Calculations on an m-HfO₂ (001) slab in vacuum (P21/c, 6 cation layers) (2×1 cell, bare, doped with 1 Al for Hf and 1 interstitial H per 53 Å² cell, dopants in the second cation layer) with r²SCAN on r²SCAN+rVV10 geometries (remark: not checked against measurements) yield an Al solution energy with α-Al2O3 and H₂O as reactants and monoclinic HfO₂ as product of 0.563 eV per Al and a doping-induced change in the vacuum level difference (dopant-side surface minus opposite surface) of -0.26 eV. Calculations on a free-standing ZrO₂ slab (parent phase: polar orthorhombic Pca21, orientation: (100), cation layers: 6) (polar axis c, 1×2 cell, bare, doped with 1 Al for Zr and 1 interstitial H per 51 Å² cell, dopants in the middle layers) with PBEsol on r²SCAN+rVV10 geometries (remark: not checked against measurements; the doped film is only metastable) yield an Al solution energy with α-Al2O3 and H₂O as reactants and monoclinic ZrO₂ as product of 0.528 eV per Al and an absolute change in vacuum-level offset upon doping of 0.07 eV.